Computed values

Task: estimate the TASK on r2SCAN+rVV10 geometries result for a short-circuited TiN(111)/ZrO₂(001)/TiN(111) capacitor with a polar Pca2_1 film and Ti-terminated electrodes (8 cation planes thick, rock-salt TiN strained to fit the film, abrupt single-domain model, polarization counted from cubic fluorite, with 1/2 O removed and 1/2 F added for each outermost cation at its top interface, polarized toward the top interface) (remark: not checked against measurements; a band edge is near the Fermi level in r2SCAN+rVV10, so carriers may spill into the film in the reference capacitor; electrons in the film probably pin an interface's barrier in the reference capacitor).
Answer: change in electron barrier height at the top interface relative to the stoichiometric interface 0.62 eV

Q: What does PBEsol on r2SCAN+rVV10 geometries give for a shorted capacitor of wurtzite Al0.67Sc0.33N (0001) between Mo(110) electrodes (8 cation planes thick, ordered alloy with zigzag chains of the rarer cation, bcc Mo strained to fit the film, abrupt single-domain model, with 1/3 N removed for each outermost cation at its top interface, polarized toward the top interface) (remark: not checked against measurements)?
A: The change in electron barrier height at the top interface relative to the stoichiometric interface is -0.37 eV.

Q: What does r2SCAN+rVV10 give for a short-circuited TiN(111)/Hf₀.₅Zr₀.₅O₂(001)/TiN(111) capacitor with a polar Pca2_1 film and Ti-terminated electrodes (8 cation planes thick, ordered alloy, rock-salt TiN strained to fit the film, abrupt single-domain model, polarization counted from cubic fluorite, with 1 O removed for each outermost cation at its top interface, polarized toward the top interface) (remark: not checked against measurements; a band edge is near the Fermi level in r2SCAN+rVV10, so carriers may spill into the film; electrons in the film probably pin an interface's barrier; the reference film became distorted at an interface)?
A: The change in electron barrier height at the top interface relative to the stoichiometric interface is -0.27 eV.

Q: What does RPBE on r2SCAN+rVV10 geometries give for a shorted capacitor of tetragonal (P4mm) BaTiO3 (001) between Pt(001) electrodes (17 cation planes thick, ending in TiO2, fcc Pt strained to fit the film, abrupt single-domain model, with Nb in place of all the outermost cations at its top interface, polarized toward the top interface) (remark: not checked against measurements; carriers spilled into the film in r2SCAN+rVV10, so barriers and fields reflect a pinned band edge, not the interface in the reference capacitor)?
A: The change in electron barrier height at the top interface relative to the stoichiometric interface is 0.84 eV.

Task: estimate the LDA on r2SCAN+rVV10 geometries result for a shorted capacitor of polar (Pca21) HfO2 (001) between W(110) electrodes (8 cation planes thick, bcc W strained to fit the film, abrupt single-domain model, polarization counted from cubic fluorite, with 1/2 H added for each outermost cation at its top interface, polarized away from the top interface) (remark: not checked against measurements).
Answer: change in electron barrier height at the top interface relative to the stoichiometric interface 0.15 eV

Task: estimate the PBEsol on r2SCAN+rVV10 geometries result for a shorted capacitor of polar (Pca21) Hf0.5Zr0.5O2 (001) between RuAl(110) electrodes (8 cation planes thick, ordered alloy, CsCl-type RuAl strained to fit the film, abrupt single-domain model, polarization counted from cubic fluorite, with 1/2 N added for each outermost cation at its top interface, polarized toward the top interface) (remark: not checked against measurements).
Answer: change in electron barrier height at the top interface relative to the stoichiometric interface -0.21 eV

Task: estimate the PBEsol on r2SCAN+rVV10 geometries result for FE Hf₀.₅Zr₀.₅O₂(001) (Pca2_1) between Si-terminated CoSi₂(001) plates with no voltage across them (8 cation planes thick, ordered alloy, fluorite-type CoSi2 strained to fit the film, abrupt single-domain model, polarization counted from cubic fluorite, with 1/2 O removed for each outermost cation at its top interface, polarized toward the top interface) (remark: not checked against measurements; the electrode is strained by up to 5.1%).
Answer: change in electron barrier height at the top interface relative to the stoichiometric interface -0.17 eV

Q: What does LDA on r2SCAN+rVV10 geometries give for a short-circuited Pt(111)/Hf₀.₅Zr₀.₅O₂(111)/Pt(111) capacitor with the film in the ferroelectric Pca2_1 phase (6 cation planes thick, ordered alloy, fcc Pt strained to fit the film, abrupt single-domain model, polarization counted from cubic fluorite, with Y in place of all the outermost cations and 1/2 O removed for each outermost cation at its top interface, polarized toward the top interface) (remark: not checked against measurements; an electrode reconstructed; an electrode reconstructed in the reference capacitor)?
A: The change in electron barrier height at the top interface relative to the stoichiometric interface is 0.28 eV.

Task: estimate the RPBE on r2SCAN+rVV10 geometries result for a short-circuited RuO₂(100)/Hf₀.₅Zr₀.₅O₂(001)/RuO₂(100) capacitor with a polar Pca2_1 film and O-terminated electrodes (8 cation planes thick, ordered alloy, rutile RuO2 strained to fit the film, abrupt single-domain model, polarization counted from cubic fluorite, with 1 O added for each outermost cation at its top interface, polarized toward the top interface) (remark: not checked against measurements; carriers spilled into the film in r2SCAN+rVV10, so barriers and fields reflect a pinned band edge, not the interface; sensitive to spin in the reference capacitor; the reference film became distorted at an interface).
Answer: change in electron barrier height at the top interface relative to the stoichiometric interface 2.79 eV

Q: What does r2SCAN+rVV10 give for a wurtzite Al₀.₆₇Sc₀.₃₃N(0001) film sandwiched between Ti-terminated TiN(111) electrodes under short-circuit conditions (8 cation planes thick, ordered alloy with zigzag chains of the rarer cation, rock-salt TiN strained to fit the film, abrupt single-domain model, with Sc in place of all the outermost cations at its top interface, polarized toward the top interface) (remark: not checked against measurements; the electrode is strained by up to 5.6%)?
A: The change in electron barrier height at the top interface relative to the stoichiometric interface is -0.31 eV.

Task: estimate the r2SCAN+rVV10 result for (111)-oriented polar orthorhombic ZrO₂ (space group Pca2_1) between short-circuited (0001)-oriented ruthenium electrodes (6 cation planes thick, hcp Ru strained to fit the film, abrupt single-domain model, polarization counted from cubic fluorite, with 1/2 O removed and 1/2 F added for each outermost cation at its top interface, polarized toward the top interface) (remark: not checked against measurements).
Answer: change in electron barrier height at the top interface relative to the stoichiometric interface -0.12 eV

Q: What does r2SCAN+rVV10 give for a shorted capacitor of wurtzite Al0.67Sc0.33N (0001) between Pt(111) electrodes (8 cation planes thick, ordered alloy with zigzag chains of the rarer cation, fcc Pt strained to fit the film, abrupt single-domain model, with 1 N removed and 1 O added for each outermost cation at its top interface, polarized toward the top interface) (remark: not checked against measurements; a band edge is near the Fermi level in r2SCAN+rVV10, so carriers may spill into the film)?
A: The change in electron barrier height at the top interface relative to the stoichiometric interface is -2.33 eV.

Task: estimate the r2SCAN+rVV10 result for a shorted capacitor of polar (Pca21) Hf0.5Zr0.5O2 (001) between O-ended IrO2(100) electrodes (8 cation planes thick, ordered alloy, rutile IrO2 strained to fit the film, abrupt single-domain model, polarization counted from cubic fluorite, with 1/2 O added and 1/2 H added for each outermost cation at its top interface, polarized away from the top interface) (remark: not checked against measurements; the reference film became distorted at an interface).
Answer: change in electron barrier height at the top interface relative to the stoichiometric interface 0.23 eV

Task: estimate the LDA on r2SCAN+rVV10 geometries result for (111)-oriented polar orthorhombic HfO₂ (space group Pca2_1) between short-circuited (0001)-oriented ruthenium electrodes (6 cation planes thick, hcp Ru strained to fit the film, abrupt single-domain model, polarization counted from cubic fluorite, with 1 O removed for each outermost cation at its top interface, polarized toward the top interface) (remark: not checked against measurements).
Answer: change in electron barrier height at the top interface relative to the stoichiometric interface -0.62 eV

Task: estimate the LDA on r2SCAN+rVV10 geometries result for a short-circuited Ir(111)/Hf₀.₅Zr₀.₅O₂(111)/Ir(111) capacitor with the film in the ferroelectric Pca2_1 phase (6 cation planes thick, ordered alloy, fcc Ir strained to fit the film, abrupt single-domain model, polarization counted from cubic fluorite, with 1/2 O added for each outermost cation at its top interface, polarized toward the top interface) (remark: not checked against measurements).
Answer: change in electron barrier height at the top interface relative to the stoichiometric interface 0.31 eV

Q: What does r2SCAN+rVV10 give for a shorted capacitor of polar (Pca21) Hf0.5Zr0.5O2 (001) between Mo(110) electrodes (8 cation planes thick, ordered alloy, bcc Mo strained to fit the film, abrupt single-domain model, polarization counted from cubic fluorite, with Hf in place of all the outermost cations at its top interface, polarized toward the top interface) (remark: not checked against measurements)?
A: The change in electron barrier height at the top interface relative to the stoichiometric interface is 0.01 eV.

Task: estimate the TASK on r2SCAN+rVV10 geometries result for a w-Al₀.₆₇Sc₀.₃₃N(0001) capacitor (W(110) electrodes, shorted, V = 0) (8 cation planes thick, ordered alloy with zigzag chains of the rarer cation, bcc W strained to fit the film, abrupt single-domain model, with 1 N added for each outermost cation at its top interface, polarized toward the top interface) (remark: not checked against measurements).
Answer: change in electron barrier height at the top interface relative to the stoichiometric interface 0.51 eV